compound & symmetry & system & functional & cell volume per atom [Å^3/atom] \\
\hline
tetragonal BaNi2As2 & I4/mmm & +2.25% (001) biaxial strain & DFT-PBEsol & 20 \\